| Formula | Space group | Case | Functional | Near-Fermi-level density of states (DOS, window half-width ≈ 0.4 eV) [states/eV per atom] |
|---|---|---|---|---|
| Hf2CoCu3Al2 | P3m1, trigonal | neutral Al-on-Cu antisite (Al_{Cu}) (next to 3 Al, 1 Co, 3 Cu and 4 Hf), 32-atom cell | DFT-r2SCAN | 0.398 |
| Ba3SrMg4 | P4/mmm, tetragonal | neutral H in an interstitial position (H_{i}), 32-atom cell | DFT-HSE06 | 0.794 |